DFT results

- Ga$_{12}$Pt$_7$Sr$_2$ (#174): BEEF-vdW formation energy from the elements -0.6 eV per atom
- Fe$_9$Cu$_{16}$Si$_7$Se$_{32}$ (#5): DFT-r2SCAN formation energy from the elements -0.4 eV per atom
- Ruddlesden-Popper Fe$_2$Sr$_3$O$_7$: r2SCAN+U formation energy from the elements -2.4 eV per atom
- Ba1 Ca1 O6 Ti2 (Pmm2, No. 25): DFT-r2SCAN formation energy from the elements -3.4 eV per atom
- InY$_2$S (#194): DFT-r2SCAN formation energy from the elements -1.4 eV per atom
- Ga2Ti5N3 (R-3m): DFT-r2SCAN formation energy from the elements -1.4 eV per atom
- MoTiN$_2$ (#187), spin polarization neglected: DFT-HSE06 formation energy from the elements -1.0 eV per atom
- HgCd4S5 (R3m): DFT-r2SCAN formation energy from the elements -0.7 eV per atom